{"compound": "wurtzite GaN", "space_group": "P6_3mc, #186", "system": "N-on-Ga antisite defect, charge -1, spin 1/2, about Cs symmetry, nucleus: Ga with 4 N at 1.85 to 1.97 Å, 3.65 Å from the atom with the most spin, mean of 2 alike", "method": "r²SCAN on HSE06 geometries", "remark": "the isotropic part lacks core polarization; in a test radical the isotropic part was over 25% off the all-electron value", "isotropic hyperfine parameter a(⁶⁹Ga) [MHz]": -12.5, "dipolar hyperfine coupling T(⁶⁹Ga) (A∥ = A_iso + 2T) [MHz]": -0.43}